Computed values

compound	symmetry	method	remark	enthalpy of mixing ΔH_mix from the R-3m end members GeSb₂Te₄ and SnSb₂Te₄ [meV/atom]
GeSb₄SnTe₈	P2/m	DFT-PBE	doubtful: the cells may differ in a second way, such as a distortion that only some of them made, so their differences needn't come from the stated change	1.009